DFT results

Q: What does r2SCAN give for monoclinic ZrSnS2Se2 [Cc]?
A: The lattice parameter a is 10.59 Å, the lattice parameter b is 10.93 Å and the unit cell dimension c is 7.488 Å.

Task: estimate the SevenNet-0 (machine-learned potential) result for monoclinic CaBi2O4 (010) [C2/m] (8.8 Å slab).
Answer: surface energy per unit area 0.7 J m⁻²

Q: What does r2SCAN give for Li2SnF6 [P42/mnm]?
A: The lattice parameter a is 4.682 Å and the unit cell dimension c is 9.102 Å.

Q: What does HSE06 give for monoclinic Sr2Sc2O5 (010) [C2/m] (6.2 Å slab)?
A: The surface energy per unit area is 1.0 J m⁻².

Q: What does vdW-DF2 give for monoclinic K2VBr6 (110) [C2/m] (11.7 Å slab)?
A: The electron affinity (EA) is 5.9 eV.

Q: What does r2SCAN give for neutral Rh on the Mo site in tetragonal Mo2RhPt [P4/mmm] (supercell size: 32 atoms, reference: pure elements)?
A: The formation energy E_f is 0.3 eV.

Task: estimate the Buckingham (force field) result for the (001) surface of TiO2 [Pnma] (13.6 Å film).
Answer: surface energy per unit area 0.7 J m⁻²
Measurements on TiO2 (rutile, P42/mnm) find a mean surface energy of 2.2 J/m² (surface enthalpy).

Task: estimate the optB88-vdW result for a (101) film of Mg2HfZn3 (about 12 Å thick ({310} on the underlying cubic axes), with In for the outermost Mg).
Answer: E_vac − EF 3.9 eV

Task: estimate the r2SCAN+D3(BJ) result for orthorhombic CdZn4S3Te2 [Imm2].
Answer: calculated lowest direct band-gap energy E_dir 1.251 eV

Task: estimate the r2SCAN result for a neutral Ge vacancy in a sheet of Ge2PtS2Te2 (periodic cell with 35 atoms).
Answer: thickness d from the bottommost to the topmost atom 6.160 Å, mean outward relaxation of the nearest neighbours around the defect 0.040 Å and maximum atomic displacement in the host lattice 0.751 Å

Q: What does r2SCAN give for rhombohedral AgCu3Ni2Sn2 [R-3m]?
A: The volume per atom is 14 Å³/atom.

Q: What does PBEsol give for orthorhombic Mg5Rh6Si [Cmmm]?
A: The volume per atom is 14 Å³/atom.

Q: What does HSE06 give for cubic Mn3IrSi [P213]?
A: The total magnetic moment per atom is 2.4 μB per atom.

Task: estimate the HSE06 result for a Pb-on-Al substitution (next to 4 As) in orthorhombic GaAl3PAs3 [Amm2] (site fraction 1/18) (remark: doubtful: it includes the strain energy of another functional's geometry).
Answer: energy of substitution 2.8 eV

Task: estimate the HSE06 result for the (110) surface of Zr2Ru3PdSi3 [Amm2] (3.5 Å film) (remark: doubtful: it includes the strain energy of another functional's geometry).
Answer: surface energy per unit area 2.3 J m⁻²

Task: estimate the revTPSS result for monoclinic silicon (010) [P21/m] (slab thickness 11.5 Å, H-passivated).
Answer: calculated energy band gap 1.5 eV
As measured, bulk Si (cubic, Fd-3m) has a band gap of 1.11 eV.

Q: What does PBEsol give for a neutral Si vacancy (next to 4 Mo, 6 Si and 2 W) in orthorhombic W2TiMoSi4 [Pmm2] (periodic cell with 32 atoms)?
A: The DOS within ~0.4 eV of EF is 0.577 states/eV per atom.

Task: estimate the rSCAN result for a neutral La vacancy (8-fold site) in trigonal La2Pt3PdSn2 [P3m1] (supercell size: 32 atoms, reference: pure elements) (remark: doubtful: it includes the strain energy of another functional's geometry).
Answer: formation energy E_f 4.2 eV

Q: What does DD-PBE0 give for monoclinic NaLi2LaBi2 [C2/m]?
A: The calculated largest energy gap near the Fermi level is 0.468 eV and the calculated energy of the lowest unoccupied state relative to the highest occupied state is 0.468 eV.

Task: estimate the optB88-vdW result for monoclinic CaMg2Zn9 (100) [C2/m] (12.7 Å slab).
Answer: DOS within ~0.2 eV of EF 0.318 states/eV per atom

Q: What does PET-OMat-S (machine-learned potential) give for a neutral Au vacancy (next to 1 Au, 1 In and 6 Sn) in trigonal PdAu3In3Sn3 [P3m1] (supercell size: 30 atoms, reference: pure elements)?
A: The formation energy E_f is 1.1 eV.

Task: estimate the HSE06 result for a neutral Ge vacancy (next to 1 Ge and 3 Si) in SnGeSi4 [P3m1] (36-atom cell, from the pure elements) (remark: doubtful: it includes the strain energy of another functional's geometry).
Answer: formation energy E_f 1.1 eV

Q: What does vdW-DF3-opt1 give for Ir substituting for Si in fluorite-type CoSi2 [Fm-3m] (1 in 32)?
A: The DOS within ~0.4 eV of EF is 0.368 states/eV per atom.

Q: What does HSE06 give for trigonal KNaCd2Sb2 [P-3m1]?
A: The formation enthalpy is -0.4 eV/atom.

Task: estimate the HSE06 result for tetragonal Ba2Zn4In3Sn [P-4m2].
Answer: DOS within ~0.4 eV of EF 0.356 states/eV per atom

Task: estimate the mBEEF result for orthorhombic PtAl3 (100) [Pnma] (13.7 Å slab) (remark: doubtful: it includes the strain energy of another functional's geometry).
Answer: surface energy per unit area 1.7 J m⁻²

Task: estimate the r2SCAN+SOC result for a Sn-on-Al substitution in rhombohedral Mo3Co3Al2 [R32] (site fraction 1/8).
Answer: DOS within ~0.4 eV of EF 0.871 states/eV per atom

Q: What does PBEsol give for monoclinic Ag8Si [C2/m] (remark: doubtful)?
A: The DOS within ~0.4 eV of EF is 0.262 states/eV per atom.

Task: estimate the LDA result for orthorhombic Cs2AgNbS4 [Fddd] (remark: doubtful: it includes the strain energy of another functional's geometry).
Answer: formation enthalpy -1.2 eV/atom

Task: estimate the HSE06 result for a 2D sheet of tetragonal MnCoTe2 [P-4m2] (3-layer).
Answer: calculated energy band gap 0.0 eV

Task: estimate the r2SCAN+SOC result for a Cl-on-Te substitution (site 3 of 3) in monoclinic Ag2AlTe3 [Cc] (site fraction 1/18).
Answer: DOS within ~0.4 eV of EF 0.425 states/eV per atom

Task: estimate the r2SCAN result for a neutral In vacancy (site 5 of 6) in monoclinic In6NPAs4 [Pm] (periodic cell with 24 atoms).
Answer: mean outward relaxation of the nearest neighbours around the defect -0.720 Å and maximum atomic displacement in the host lattice 2.414 Å